Calculated properties

C6H7AuN4 (P-1, no. 2) / r²SCAN+rVV10 / average partial charge on gold by Bader partitioning: 0.30 e / average partial charge on carbon by Bader partitioning: 0.65 e / average partial charge on nitrogen by Bader partitioning: -1.39 e / average partial charge on hydrogen by Bader partitioning: 0.19 e